First-principles data

formula & symmetry & system & theory & remark & result \\
\hline
BaCd4La & F-43m & - & PBE+D3(BJ) & - & average DOS within approximately ±0.2 eV of the Fermi level 0.680 states/eV per atom \\
PtCu5Al2 & R-3m & at 4 GPa & r2SCAN & - & average DOS within approximately ±0.2 eV of the Fermi level 0.240 states/eV per atom \\
HgZnOS & P3m1 & - & vdW-DF-cx & - & average DOS within approximately ±0.2 eV of the Fermi level 0.172 states/eV per atom; average Fermi velocity 2.000 10⁵ m/s \\
ReVS2Se2 & P3m1 & - & r2SCAN+rVV10 & - & average DOS within approximately ±0.2 eV of the Fermi level 0.850 states/eV per atom \\
LiRu3Si2 & P6/mmm & on the lattice of YRu3Si2 & PBEsol & - & average DOS within approximately ±0.2 eV of the Fermi level 0.974 states/eV per atom; spin polarization near the Fermi level -7.02 %; largest local magnetic moment (spin contribution) 0.494 μ_B \\
V4Zn5 & I4/mmm & under biaxial strain of +0.8% in the (001) plane & LDA & - & average DOS within approximately ±0.2 eV of the Fermi level 0.626 states/eV per atom; strain energy 0.552 meV atom⁻¹; average in-plane stress (tensile positive) 1.343 GPa \\
TlBi & Pm-3m & at 1.5 GPa & r2SCAN & - & average DOS within approximately ±0.2 eV of the Fermi level 0.540 states/eV per atom; average Fermi velocity 11.87 10⁵ m/s \\
MoReS4 & P-6m2 & - & PBE+D3(BJ) & - & average DOS within approximately ±0.2 eV of the Fermi level 0.566 states/eV per atom \\
GeSb2Se4 & R-3m & - & r2SCAN & doubtful & average DOS within approximately ±0.2 eV of the Fermi level 0.339 states/eV per atom \\
WTaS2Se2 & P-6m2 & - & r2SCAN & - & average DOS within approximately ±0.2 eV of the Fermi level 0.418 states/eV per atom \\
RuMo7 & P2/m & - & PBE & - & average DOS within approximately ±0.2 eV of the Fermi level 0.918 states/eV per atom \\
SbVC2 & P6_3mc & - & r2SCAN+rVV10 & - & average DOS within approximately ±0.2 eV of the Fermi level 0.557 states/eV per atom \\
AgSn8Sb & C222 & - & PBEsol & doubtful & average DOS within approximately ±0.2 eV of the Fermi level 0.519 states/eV per atom \\
ZrTi3NbN5 & I4mm & +3% biaxial strain in (001), no Poisson relaxation & PW91 & - & average DOS within approximately ±0.2 eV of the Fermi level 0.479 states/eV per atom \\
Zn4P2S & P4/mmm & - & PBEsol & doubtful & average DOS within approximately ±0.2 eV of the Fermi level 0.299 states/eV per atom \\
CoNi3Ge4 & Pm & - & PBE & - & average DOS within approximately ±0.2 eV of the Fermi level 0.329 states/eV per atom \\